DFT results

LiSrSb (Pnma) by r2SCAN, averaged at 300 K -> mean hole mass 0.35 mₑ
HgBr2 (P-3m1) by r2SCAN+rVV10, averaged at 300 K -> mean hole mass 1.14 mₑ